compound; space group; theory; Sn–neighbour distance averaged over the 4 closest atoms [Å]; Ge–neighbour distance averaged over the 4 closest atoms [Å]
ordered CdSn0.75Ge0.25As2; C2; r2SCAN meta-GGA; 2.620; 2.468